Calculated properties

[r2SCAN] ordered LiSrSb0.75As0.25 [Pm]: heat of formation = -1.1 eV/atom
[r2SCAN] CaAu [Cmcm]: magnetic moment per atom = 0.0 Bohr magnetons per atom
[BEEF-vdW against the same mixture relaxed again] CaOs2B2 [Fddd], compare: mixture: BEEF-vdW energy relative to the mixture of competing phases = 55 meV atom⁻¹
[r2SCAN] Ni10Pt6SiTe31 [P3m1]: bulk modulus B = 42 GPa
[r2SCAN] AuTi15O32 [P-1]: elastic shear modulus = 101 GPa, Young's modulus E = 260 GPa
[r2SCAN] NiPdSi [P4/nmm], neutral Ni vacancy: ΔM_tot per vacancy = 0.00 μB
[r2SCAN] BiAlTeO6 [Pna21], (1 1 0) surface plane: valence band maximum below the vacuum level = 6.1 eV
[r2SCAN] Ti18Al5Sn7N9 [Amm2]: elastic shear modulus = 97 GPa, Young's modulus E = 237 GPa
[the study of adsorption in HSE06+D4 (starting from r²SCAN+rVV10's structures)] KLaCu2Sb2S6 [Pmn21], (1 1 0) surface plane, slab: large: adsorption energy E_ads of H2O calculated using HSE06 with the D4 dispersion correction = -0.98 eV
[r²SCAN+rVV10] BaLa2SbTe2 [P-3m1]: heat of formation = -1.8 eV/atom
[r2SCAN] Lu5Ge3 [I4/mcm]: calculated density = 10.07 g/cc, energy relative to competing phases = 108 meV atom⁻¹, atomization energy per atom = 4.92 eV/atom, density of states at the Fermi energy = 0.59 per eV per atom
[r²SCAN+rVV10] Bi12Te17 [C2/m]: heat of formation = -0.2 eV/atom
[r²SCAN, against HSE06's band edges] TiSn4O10 [P-1], interstitial Ag: donor ionisation energy (EC − ED) = 0.03 eV, depth of the defect's deepest level from the nearer band edge = 1.81 eV
[r²SCAN+rVV10] Cs4AsO3 [R-3m]: V/N = 37 Å^3/atom
[r2SCAN] NaCa11Mg32Rh16 [P4mm], (001) surface: surface energy per unit area = 0.9 J m-2
[r²SCAN+rVV10] BeAl2SbAsTe [P3m1]: heat of formation = -0.4 eV/atom
[r2SCAN] SnB4O7 [Pmn21]: flatness of the equilibrium crystal habit = 1.12, surface area fraction of the dominant form on the equilibrium crystal shape = 36 %, ⟨γ⟩_Wulff = 0.66 J m-2, nanoparticle formation energy (size 5 nm) = -2.319 eV/atom
[r2SCAN] AlZrF7 [P21/c]: V/N = 12 Å^3/atom
[PBEsol] CuAu5As [P4/mmm]: magnetic moment per atom = 0.0 Bohr magnetons per atom
[r²SCAN+rVV10] Cs4TeO5 [I4]: energy relative to competing phases = -61 meV atom⁻¹
[HSE06] BiZn8Co15S32 [R-3m]: calculated band-gap energy = 1.0 eV
[PBEsol] Ba3Ga3VSi2O14 [P321]: V/N = 14 Å^3/atom
[r²SCAN+rVV10] ZnGa2SnN4 [Pc]: bulk modulus B = 178 GPa
[HSE06] Ra3(AsO4)2 [R-3m]: calculated minimum direct band gap = 6.04 eV, calculated band gap with SOC = 5.74 eV